{"compound": "IrZrBa (100)", "space_group": "P4/nmm, #129", "system": "film thickness 14.0 Å", "method": "r2SCAN meta-GGA", "density of states within about 0.2 eV of the Fermi level [states/eV per atom]": 1.027}
{"compound": "AlTaB (001)", "space_group": "Cmcm, #63", "system": "film thickness 7.7 Å", "method": "GGA-PBEsol", "density of states within about 0.2 eV of the Fermi level [states/eV per atom]": 0.369}
{"compound": "Ag3Au3Mg2", "space_group": "Immm, #71", "method": "HSE06 hybrid DFT", "density of states within about 0.2 eV of the Fermi level [states/eV per atom]": 0.251}
{"compound": "GaCoRuV (110)", "space_group": "F-43m, #216", "system": "film thickness 4.1 Å", "method": "r2SCAN meta-GGA", "remark": "doubtful", "density of states within about 0.2 eV of the Fermi level [states/eV per atom]": 0.650, "spin polarisation near the Fermi level [%]": -37.81, "largest spin moment on one atom [μB]": 1.326}
{"compound": "InPt3Rh (001)", "space_group": "Cmcm, #63", "system": "film thickness 5.9 Å", "method": "r2SCAN+D3(BJ)-ATM", "remark": "doubtful", "density of states within about 0.2 eV of the Fermi level [states/eV per atom]": 1.119}
{"compound": "SnPtRhSc (100)", "space_group": "I-4m2, #119", "system": "film thickness 8.4 Å", "method": "DFT-LDA", "density of states within about 0.2 eV of the Fermi level [states/eV per atom]": 0.650}
{"compound": "Zr4Mg5 (110)", "space_group": "I4/mmm, #139", "system": "film thickness 13.9 Å", "method": "rMS-RPBEl", "density of states within about 0.2 eV of the Fermi level [states/eV per atom]": 1.183}
{"compound": "In5YCa4 (110)", "space_group": "P4/mmm, #123", "system": "film thickness 10.7 Å", "method": "r2SCAN meta-GGA", "remark": "doubtful", "density of states within about 0.2 eV of the Fermi level [states/eV per atom]": 0.619}